Simulation summary

compound & system & theory & remark & common logarithm of an upper bound on the high-pressure-limit rate constant in s⁻¹ at 200 °C & common logarithm of an upper bound on the high-pressure-limit rate constant in s⁻¹ at 300 °C & common logarithm of an upper bound on the high-pressure-limit rate constant in s⁻¹ at 400 °C \\
\hline
gas-phase reaction GeMe3(OSiH3) → GeMe3 + OSiH3 & - & a collision-limit estimate on ωB97M(2)//PBE0-D3(BJ) & not checked against measurements & -34.2 & -25.0 & -18.5 \\
gas-phase reaction Mo(OEt)6 → Mo(OEt)5 + OEt & - & a collision-limit estimate on ωB97M-V//PBE0-D3(BJ) & not checked against measurements & -0.8 & 3.0 & 5.7 \\
gas-phase reaction TaO(NEtMe)3 → TaO(NEtMe)2 + NEtMe & - & a collision-limit estimate on CCSD(T)//PBE0-D3(BJ) & not checked against measurements & -21.8 & -14.3 & -9.1 \\
the gas-phase reaction BiCl2(NH2) → BiCl2 + NH2 & - & a collision-limit estimate on PBE0-D3(BJ) & not checked against measurements & -7.6 & -3.2 & -0.1 \\
the gas-phase reaction Ca(Me-amd)2 → Ca(Me-amd) + Me-amd & Me-amd: N,N'-dimethylacetamidinato & a collision-limit estimate on ωB97M-V//PBE0-D3(BJ) & not checked against measurements & -27.1 & -18.9 & -13.1 \\
the gas-phase reaction Si(NHEt)(OMe)3 → Si(OMe)3 + NHEt & - & a collision-limit estimate on ωB97M-V//PBE0-D3(BJ) & not checked against measurements & -31.1 & -22.2 & -15.9 \\
gas-phase reaction CHF3 → CF3 + H & - & a collision-limit estimate on CCSD(T)//PBE0-D3(BJ) & not checked against measurements & -32.4 & -23.8 & -17.7 \\
the gas-phase reaction Si(GeH3)(NMe2)3 → Si(NMe2)3 + GeH3 & - & a collision-limit estimate on ωB97M-V//PBE0-D3(BJ) & not checked against measurements & -15.7 & -9.6 & -5.4 \\
gas-phase reaction PI2 → PI + I & - & a collision-limit estimate on ωB97M(2)//PBE0-D3(BJ) & not checked against measurements & -5.9 & -2.2 & 0.5 \\
gas-phase reaction GaH3(OMe2) → GaH3 + Me2O & - & a collision-limit estimate on r2SCAN-D4//PBE0-D3(BJ) & not checked against measurements & 9.2 & 10.4 & 11.3 \\
gas-phase reaction Cu(hfac)(NMe3) → Cu(hfac) + NMe3 & hfac: hexafluoroacetylacetonato & a collision-limit estimate on ωB97M-V//PBE0-D3(BJ) & not checked against measurements & 2.7 & 5.5 & 7.4 \\
gas-phase reaction In(iPr-amd) → In + iPr-amd & iPr-amd: N,N'-diisopropylacetamidinato & a collision-limit estimate on ωB97M(2)//PBE0-D3(BJ) & not checked against measurements; spin-orbit coupling is treated only roughly & -19.3 & -13.0 & -8.6 \\
the gas-phase reaction Mg(OMe)2 → Mg(OMe) + OMe & - & a collision-limit estimate on ωB97M-V//PBE0-D3(BJ) & not checked against measurements & -25.1 & -17.5 & -12.2 \\
gas-phase reaction SbH2(NiPr2) → SbH2 + NiPr2 & - & a collision-limit estimate on r2SCAN-D4//PBE0-D3(BJ) & not checked against measurements & 0.3 & 3.5 & 5.8 \\
the gas-phase reaction SbFCl2 → SbCl2 + F & - & a collision-limit estimate on r2SCAN-D4//PBE0-D3(BJ) & not checked against measurements & -33.1 & -24.4 & -18.3 \\
gas-phase reaction SnMe3(OiPr) → SnMe3 + OiPr & - & a collision-limit estimate on PBE0-D3(BJ) & not checked against measurements & -17.4 & -11.0 & -6.5 \\